Sc2FeO3S in P-6m2, spins alternating (0001) planes by GGA-PBEsol => density of states within about 0.4 eV of the Fermi energy 0.281 states/eV per atom, maximum site-projected spin moment 3.115 μ_B, E − E_FM (reference started ferromagnetic) -0.24 meV per Fe atom
Zr3CN2 in C2/m, C2/m order with 50% unlike pairs by r²SCAN => density of states within about 0.4 eV of the Fermi energy 0.282 states/eV per atom
CaMg4Y in P-6m2, +1.6% biaxial strain in the (0001) plane by r²SCAN => density of states within about 0.4 eV of the Fermi energy 0.723 states/eV per atom
Fe15Co in Pm-3m, +1% uniaxial strain along [001] by GGA-PBEsol => density of states within about 0.4 eV of the Fermi energy 0.840 states/eV per atom, spin polarization ratio near the Fermi energy 25.77 %, maximum site-projected spin moment 2.338 μ_B, ΔE vs. the undeformed cell 0.712 meV/atom, longitudinal stress in uniaxial tension (+) or compression (−) 1.974 GPa
Ga6SbBi5 in Cm, -4.5% uniaxial strain along [010] by GGA-PBEsol => density of states within about 0.4 eV of the Fermi energy 0.102 states/eV per atom, longitudinal stress in uniaxial tension (+) or compression (−) -2.837 GPa
PdNi6AuIn4 in Pmm2 by PW91 => density of states within about 0.4 eV of the Fermi energy 0.759 states/eV per atom
Fe3Ni3O8 in Imm2, -0.8% uniaxial strain along [001] by GGA-PBEsol (remark: doubtful) => density of states within about 0.4 eV of the Fermi energy 0.575 states/eV per atom, spin polarization ratio near the Fermi energy -85.80 %, maximum site-projected spin moment 3.113 μ_B, ΔE vs. the undeformed cell 0.233 meV/atom, longitudinal stress in uniaxial tension (+) or compression (−) -1.177 GPa
Ta2Mo2S7Se in P3m1, +1.5% biaxial strain in the (0001) plane by PBE+D3(BJ) (remark: doubtful) => density of states within about 0.4 eV of the Fermi energy 0.330 states/eV per atom
Ti2Si in Fd-3m by LDA => density of states within about 0.4 eV of the Fermi energy 0.846 states/eV per atom
Nb3ZrO8 in Pmm2 by r2SCAN+rVV10 (remark: doubtful) => density of states within about 0.4 eV of the Fermi energy 0.744 states/eV per atom
Ta3AlC2 MAX phase, -0.75% uniaxial strain along [0001] by r²SCAN => density of states within about 0.4 eV of the Fermi energy 0.178 states/eV per atom, ΔE vs. the undeformed cell 0.858 meV/atom, longitudinal stress in uniaxial tension (+) or compression (−) -2.669 GPa
NbW3Se6Te2 in Pm by r²SCAN (remark: doubtful) => density of states within about 0.4 eV of the Fermi energy 0.255 states/eV per atom
Co4NiSi10 in Immm by GGA-PBEsol => density of states within about 0.4 eV of the Fermi energy 0.291 states/eV per atom
Ti6AlSiC4 in P-6m2 by LDA => density of states within about 0.4 eV of the Fermi energy 0.309 states/eV per atom
Hf2WTiO8 in Cmm2, -3.6% uniaxial strain along [001] by SCAN => density of states within about 0.4 eV of the Fermi energy 0.386 states/eV per atom, spin polarization ratio near the Fermi energy 36.81 %, maximum site-projected spin moment 0.323 μ_B
HfNbC2 in P4/mmm by GGA-PBE => density of states within about 0.4 eV of the Fermi energy 0.298 states/eV per atom, energy per atom referenced to the R-3m atomic arrangement 16.81 meV/atom